DFT results

| Crystal | System | Theory | Remark | Result |
|---|---|---|---|---|
| amorphous gallium zinc oxide with an atomic Ga:Zn ratio of 2:1 | Ga atom (bonded to 5 O at 1.83 to 2.06 Å), defect-free quenched configuration #1 | LAK on r2SCAN geometries | such values missed their lab check; a learned potential made the glass | NQCC C_Q for Ga-71 -11.2 MHz |
| amorphous InGaZnO4 | Ga atom (bonded to 4 O at 1.82 to 1.88 Å) (the lower in coupling of 2 such), defect-free, quenched sample 1 | r2SCAN | such values missed their lab check; a learned potential made the glass | NQCC C_Q for Ga-71 10.0 MHz; EFG asymmetry parameter η 0.66 |